Calculated properties

copper dialuminide (I4/mcm, No. 140), self-supporting film (orientation (101), thickness 0.75 nm), 12 atomic layers, both faces Al-terminated and cut 0.34 Å above the next Cu layer, with 4.3 F atoms/nm² adsorbed in an ordered layer on the top face | r2SCAN | relaxed interlayer distance between layers 1 and 2 from the top: 0.256 Å | relaxed interlayer distance between layers 2 and 3 from the top: 0.423 Å | relaxed interlayer distance between layers 3 and 4 from the top: 1.101 Å
titanium (P6_3/mmc, No. 194), self-supporting film (orientation (10-11), thickness 1.11 nm), 10 atomic layers, both faces Ti-terminated and cut 0.37 Å above the next layer | r2SCAN (remark: magnetic here, unlike the bulk, perhaps spuriously) | relaxed interlayer distance between layers 1 and 2 from the top: 0.399 Å | relaxed interlayer distance between layers 2 and 3 from the top: 1.725 Å | relaxed interlayer distance between layers 3 and 4 from the top: 0.339 Å